Simulation summary

formula  case  functional  remark  O 1s XPS binding energy referred to the vacuum level of the surface before adsorption and calibrated to a single measured peak [eV]  O 1s chemical shift referenced to the substrate's own O 1s line [eV]
SiO₂(101) (α-cristobalite, single SiOH: 4.9 nm⁻²)  surface O atom (bonded to Si, and to Ru of the adsorbate; accepting an H bond from O; 0.4 Å below the adsorbate-free surface's top heavy atom) beside the adsorbed product of the step O-H* + RuCpEt(CO)2 → O-Ru(C5H5)(CO)2* + C2H6, coverage = 0.61/nm2  HSE06 ΔSCF on r2SCAN+rVV10 geometries  its lab check passed, but had no case like this; the product may have lower forms  536.10  -1.85